When Mg2KCsSb2 (P4mm) is calculated with DFT-r2SCAN, the CBM effective mass is 0.30 m_e.

We ran HISS on Mg2ZnV2O8 (C2/m) (remark: doubtful) and found that its CBM effective mass is 4.09 m_e.

When digallium pentatelluride (Ga2Te5) (Cmc2_1) is calculated with r²SCAN+D3(BJ), the CBM effective mass is 0.31 m_e.

When a 2D sheet of GaIn3Se4 (Cm) (1L) is calculated with rVV10, the CBM effective mass is 0.16 m_e.

We ran optPBE-vdW on a 2D sheet of MnCa2Br6 (C2/m) (1L) and found that its CBM effective mass is 1.67 m_e.

When Au2AgK3As2 (C2/m) is calculated with DFT-PBEsol, the CBM effective mass is 0.21 m_e.

We ran TASK on Zn2CaRb2S4 (C2/m) (remark: doubtful) and found that its CBM effective mass is 0.59 m_e.

We ran PBEsol+D3(BJ) on a 2D sheet of 2H-tin(IV) sulfide (P-3m1) (3-layer slab) and found that its CBM effective mass is 0.37 m_e.

We ran BEEF-vdW on Mn2CdBr6 (P-31m) and found that its CBM effective mass is 2.74 m_e.

When Nb3K2RbO9 (P3m1) is calculated with DFT-PBEsol, the CBM effective mass is 0.73 m_e.

We ran r²SCAN+D3(BJ)-ATM on a 2D sheet of Sn4GeS4Se6 (Cm) (1L) and found that its CBM effective mass is 0.37 m_e.

When NaSbSeS (P2/m) is calculated with TASK, the CBM effective mass is 0.27 m_e.

We ran SCAN+rVV10 on Sn2HgZnTl4S8 (P2) and found that its CBM effective mass is 0.79 m_e.

When a 2D sheet of AgNCO (P2_1/m) (1L) is calculated with HISS, the CBM effective mass is 0.57 m_e.

We ran HISS on Al2Mg2Se3Te2 (P-3m1) and found that its CBM effective mass is 0.31 m_e.

When SnC7 (P-43m) is calculated with DFT-HSE06, the CBM effective mass is 0.45 m_e.

We ran rVV10 on a sheet of WMoS3Se (C2/m) (2 layers) and found that its CBM effective mass is 0.53 m_e.

When Fe2SrO6 (P-31m) is calculated with TASK (remark: not the ground state; doubtful), the CBM effective mass is 3.56 m_e.

When a sheet of H4NI (P4/nmm) (2 layers) is calculated with r²SCAN+D3(BJ), the CBM effective mass is 0.39 m_e.

When a 2D sheet of Bi2Sb4SeTe8 (Cm) (2-layer slab) is calculated with r²SCAN+D3(BJ), the CBM effective mass is 0.11 m_e.

We ran DFT-PBEsol on Ba2AuP (R-3m) and found that its CBM effective mass is 0.25 m_e.

We ran DFT-r2SCAN on Na8Rb2Cs2As3P (Fmm2) and found that its CBM effective mass is 0.14 m_e.

We ran r²SCAN+D3(BJ) on W2S3Te (C2/m) and found that its CBM effective mass is 0.56 m_e.

When Tl2CaI4 (C2/m) is calculated with DFT-HSE06, the CBM effective mass is 0.46 m_e.